First-principles data

## KPaO3 in Pm-3m
r²SCAN+rVV10 results
formation energy per atom: -3.39 eV per atom

## Li₁₀Ba₂Cu₁₉ in P-6m2
r2SCAN results
formation energy per atom: -0.01 eV per atom

## scheelite-type CaMoO4 in I41/a
r²SCAN+rVV10 results
formation energy per atom: -2.79 eV per atom
experiment: formation enthalpy = -1541.4 kJ/mol (single crystal, 298 K)

## MgCr2Pt9 in Cmmm
r2SCAN results
formation energy per atom: -0.44 eV per atom

## BaLa₃Ga₄ in P2₁/m
r²SCAN+rVV10 results
formation energy per atom: -0.61 eV per atom

## ScZr₂C₂N in Immm
r2SCAN results
formation energy per atom: -1.30 eV per atom

## NaSr₄SnSe₂S₂ in P-42m
r2SCAN results
formation energy per atom: -1.94 eV per atom

## perovskite calcium hafnium oxide
HSEsol results
formation energy per atom: -3.56 eV per atom
experiment: formation enthalpy = -433 kcal/mol (298 K)